First-principles data

Formula	Space group	Functional	ΔHf [eV/atom]
zirconium monotelluride (ZrTe)	R3̄m, #166	r2SCAN meta-GGA	-1.00
ScSe₃	P2₁/m, #11	rev-vdW-DF2	-0.99
Au₃Ca₂CuSi₄Y₂	P3̄m1, #164	r2SCAN meta-GGA	-0.76
MnRu2Ga3	P4/nmm	r2SCAN meta-GGA	-0.33
ScTaMnCo3	R3m	r2SCAN meta-GGA	-0.16
Si₇Sn	I4̄2m, #121	r2SCAN+rVV10	0.06
chalcopyrite BeSiN2	I-42d	HSE06 hybrid DFT	-1.31
BO₃Tl	Pnma, #62	r2SCAN+rVV10	-1.71